Simulation summary

1. CaZnO2 (#187): DFT-r2SCAN density 4.077 g/cm³, mean distance to the nearest neighbour 2.175 Å, lattice constant a 3.767 Å, lattice constant c 4.555 Å, mean distance from the Ca site to its 5 nearest neighbours 2.216 Å
2. FeCo5Pt6 (#65): DFT-PBE energy of formation -0.1 eV/atom
3. NbTiMoN3 (Amm2): DFT-PBEsol density of states within about 0.2 eV of the Fermi level 0.126 states/eV per atom
4. MnFe2Co8Ni (#35), -2.4% equibiaxial strain in (001): SevenNet-l3i5 (machine-learned potential) volume 11 Å³/atom